{"compound": "AuGeTe4", "space_group": "C2/m", "method": "MACE-MPA-0 (machine-learned potential)", "volume [Å^3/atom]": 28.2}
{"compound": "Zn2BN2Cl", "space_group": "C2/c", "method": "r2SCAN", "volume [Å^3/atom]": 14.0}
{"compound": "ordered WTiGe0.5Si3.5", "space_group": "P4mm", "method": "optB86b-vdW", "volume [Å^3/atom]": 14.1}
{"compound": "HgTl2Cl2", "space_group": "I4/mmm", "method": "r2SCAN", "volume [Å^3/atom]": 36.3}